Computed values

- Y3ScC2Te2 (P3m1), same cell size and shape as Y3ScC2Se2: DFT-r2SCAN nearest-neighbor distance averaged over all atoms 2.573 angstrom, mean distance between the tellurium site and the 6 closest atoms 2.949 angstrom
- RbNaZnS2 (C2/c), shear strain of +3.6% between the [010] and [100] directions: DFT-r2SCAN nearest-neighbor distance averaged over all atoms 2.616 angstrom, shortest Na nearest-neighbour distance 2.695 angstrom, longest center-to-vertex distance in the Na coordination polyhedron 2.747 angstrom
- alpha-VIr, under uniaxial strain of -1.5% in the [100] direction, other dimensions fixed: DFT-r2SCAN nearest-neighbor distance averaged over all atoms 2.469 angstrom, shortest Ir nearest-neighbour distance 2.630 angstrom, longest center-to-vertex distance in the Ir coordination polyhedron 2.923 angstrom
- La3In2Ga (P-3m1), under uniaxial strain of +1.5% in the [11-20] direction, other dimensions fixed: DFT-r2SCAN nearest-neighbor distance averaged over all atoms 3.342 angstrom, shortest Ga nearest-neighbour distance 3.331 angstrom, longest center-to-vertex distance in the Ga coordination polyhedron 3.384 angstrom